First-principles data

| Compound | Space group | System | Method | Remark | Minimum Cr–Al interatomic distance in charge state -1 [Å] |
|---|---|---|---|---|---|
| AlSb | F-43m, No. 216 | Cr at an interstitial site | DD-RSH-CAM | the guest may have taken a host atom's site | 2.58 |